Compound & Space group & System & Functional & Remark & Result \\
\hline
PbSi2Ge3(11-20) surface & P3m1 & 4.1 Å thin film & PBEsol & doubtful: it includes the strain energy of another functional's geometry & surface energy γ 0.8 J/m^2 \\
Ge2Sn3 & C2/m & - & RPBE & - & density of states within about 0.4 eV of the Fermi energy 0.174 states/eV per atom \\
h-TiAl2(100) surface & - & 5.9 Å thin film & PBE & - & average distance from each atom to its closest neighbor 2.764 angstrom; z_max − z_min of the slab's atomic positions 4.119 angstrom; shortest nearest-neighbor distance 2.738 angstrom \\
TiIrO4 & - & (100) thin film, approximately 10 Å in thickness, {110}-oriented in the parent tetragonal frame, selenium in place of the outermost oxygen & PBEsol & - & electron work function 5.8 eV \\